GaInSSe in P3m1, two-dimensional (2D) nanosheet, 2-layer-thick film by HSE06@PBE (remark: doubtful) => ionization potential 6.32 eV
Al3As2P(100) in I-4m2, 8.0 Å thick film by revPBE => ionization potential 5.37 eV